First-principles data

Formula; Space group; System; Theory; Result
GaAl₃P₂As₂; Pmm2; pressure: 1.5 GPa; HSE06; mean atomic volume 21.2 Å³/atom
Sr2HfS4; I4/mmm; on the lattice of Ba2HfS4; HSE06; calculated lowest direct bandgap 1.536 eV